{"compound": "Zn5Ga16Sn3SbAs23", "space_group": "P1", "method": "DFT (r2SCAN)", "modulus of rigidity (G) [GPa]": 33, "elastic modulus [GPa]": 85}
{"compound": "Sn4TeS3", "space_group": "Pm", "method": "r2SCAN+rVV10", "modulus of rigidity (G) [GPa]": 20, "elastic modulus [GPa]": 50}